DFT results

PBEsol gives barium zinc fluoride (space group R-3m) a cell parameter a of 4.134 angstrom, a lattice constant c of 18.03 angstrom, a crystal density of 5.203 g/cm3, an average nearest-neighbor distance of 2.220 angstrom, a distance from barium to the closest atom in its first coordination shell of 2.574 angstrom and a longest Ba–neighbour distance in the first coordination sphere of 2.603 angstrom.

PBEsol gives Mn2ZrSnO6 (space group R3) a cell parameter a of 5.349 angstrom, a lattice constant c of 14.28 angstrom, a crystal density of 5.853 g/cm3 and an average nearest-neighbor distance of 2.057 angstrom.

PBE+U predicts that PbV3O7 (space group P2_1/m) has a cell parameter a of 6.572 angstrom, a unit-cell edge length b of 3.842 angstrom, a lattice constant c of 10.97 angstrom and a lattice parameter β (conventional cell) of 98.90 °.

PBEsol predicts that MgZnTe2 (space group R3m) (at 1 GPa) has a cell parameter a of 4.370 angstrom, a lattice constant c of 21.67 angstrom, a crystal density of 4.794 g/cm3, an average nearest-neighbor distance of 2.652 angstrom, a distance from magnesium to the closest atom in its first coordination shell of 2.722 angstrom and a longest Mg–neighbour distance in the first coordination sphere of 2.766 angstrom.

PBE gives WTi2VO8 (space group C2/m) (+1% biaxial strain in the (010) plane) a cell parameter a of 9.491 angstrom, a unit-cell edge length b of 5.893 angstrom, a lattice constant c of 4.745 angstrom, a crystal density of 5.738 g/cm3, an average nearest-neighbor distance of 1.962 angstrom and a distance from oxygen to the closest atom in its first coordination shell of 1.941 angstrom.

PBEsol predicts that MgTiGeO5 (space group Amm2) (+1.2% biaxial strain in the (010) plane) has a cell parameter a of 10.00 angstrom, a unit-cell edge length b of 3.637 angstrom, a lattice constant c of 9.848 angstrom, a crystal density of 4.169 g/cm3, an average nearest-neighbor distance of 1.886 angstrom and a distance from magnesium to the closest atom in its first coordination shell of 1.971 angstrom.

r2SCAN gives Cd4ZnTe5 (space group Imm2) a cell parameter a of 4.564 angstrom, a unit-cell edge length b of 22.89 angstrom, a lattice constant c of 6.473 angstrom, a crystal density of 5.662 g/cm3, an average nearest-neighbor distance of 2.763 angstrom and a distance from tellurium to the closest atom in its first coordination shell of 2.651 angstrom.

PBE predicts that Cr3Ga2C (space group P4132) has a cell parameter a of 6.528 angstrom.